rutile GeO2 (space group P42/mnm), Hg on Ge's site, charge +1, spin 1/2, about D2h symmetry, nucleus: Ge with 6 O at 1.83 to 1.91 Å, 3.5 Å from the atom with the most spin, mean of 4 alike / r2SCAN on HSE06 geometries / quadrupole coupling eQVzz/h of ⁷³Ge 25.3 MHz / net spin on the atom (in its Voronoi cell) 0.000 electrons